DD-RSH-CAM predicts that C4H12I6O4Ta2 [P-1, no. 2] has a computed smallest valence-to-conduction band gap at the same k-point of 3.415 eV. DFT (PBEsol) gives AuCrMg2N [P4/mmm, no. 123] (remark: not the ground state) a formation energy per atom of -0.5 eV atom⁻¹. hybrid DFT (HSE06) gives Pb2CdSeO6 [Fm-3m] a computed smallest valence-to-conduction band gap at the same k-point of 2.349 eV. DFT (PBEsol) gives CrV5W2 [I4/mmm, no. 139] (at 6 GPa) an electronic DOS in a window of about ±0.2 eV centered on the Fermi energy of 1.063 states/eV per atom.